formula & space group & case & functional & remark & energy of formation [eV] \\
\hline
Ti3Mo2Si3 & Amm2 & v_Si⁰ center (site 3 of 4), 32-atom host supercell, chemical potentials taken from the elemental phases & N12 & doubtful: it includes the strain energy of another functional's geometry & 4.26 \\
Mg2FeTaO6 & R3 & Ta_Fe⁰ center, 40-atom host supercell, chemical potentials taken from the elemental phases & r²SCAN+rVV10 & not the ground state & -3.17 \\
Ta3MoS7Se & R3m & Se_Ta⁰ center (site 3 of 3), 36-atom host supercell, chemical potentials taken from the elemental phases & rVV10 & - & 4.33 \\
SrCaAuSi3 & Fmmm & Ca_Sr⁰ center, 24-atom host supercell, chemical potentials taken from the elemental phases & rev-vdW-DF2 & doubtful: it includes the strain energy of another functional's geometry & 0.04 \\
ZrNbRh6 & P63/mmc & neutral Nb vacancy, 48-atom cell, from the pure elements & PBEsol & - & 5.42 \\
Hf5Fe2Au & I4/mcm & v_Hf⁰ center (14-fold site), 32-atom host supercell, chemical potentials taken from the elemental phases & optB86b-vdW & doubtful: it includes the strain energy of another functional's geometry & 2.30 \\
In5GaAs4Sb2 & Pmm2 & neutral In vacancy (site 4 of 5), 24-atom cell, from the pure elements & PBEsol+D3(BJ) & doubtful: it includes the strain energy of another functional's geometry & 2.55 \\
Sr3ScTi2O9 & P-3m1 & neutral Sr vacancy (site 1 of 2), 30-atom cell, from the pure elements & PBEsol & - & 9.23 \\
Pt5SSe9 & P3m1 & neutral Se vacancy (site 2 of 9), 60-atom cell, from the pure elements & rVV10 & - & 1.69 \\
SrCaSn & P31m & Sr_i⁰ center, 27-atom host supercell, chemical potentials taken from the elemental phases & PBEsol & doubtful & 2.58 \\
Ga2SSe2 & Cc & v_S⁰ center, 30-atom host supercell, chemical potentials taken from the elemental phases & PBEsol & - & 1.49 \\
IrPt3Ge4 & Pm & v_Ge⁰ center (next to 2 Ge, 1 Ir and 5 Pt), 32-atom host supercell, chemical potentials taken from the elemental phases & r²SCAN+SOC & doubtful: it includes the strain energy of another functional's geometry & 1.52 \\
LaRhGe2 & Cmcm & neutral Rh vacancy, 32-atom cell, from the pure elements & PBEsol & - & 1.92 \\
PtAl4Si & P4/mmm & v_Pt⁰ center, 24-atom host supercell, chemical potentials taken from the elemental phases & r²SCAN+rVV10 & doubtful: it includes the strain energy of another functional's geometry & 5.20 \\
MgAg2Sn & P4/mmm & C_i⁰ center, 32-atom host supercell, chemical potentials taken from the elemental phases & PET-OMAD-S (machine-learned potential) & - & 3.33 \\
Hf3PdNiSi3 & Amm2 & v_Hf⁰ center (next to 6 Hf, 4 Ni and 5 Si), 48-atom host supercell, chemical potentials taken from the elemental phases & MACE-MPA-0 (machine-learned potential) & - & 3.36 \\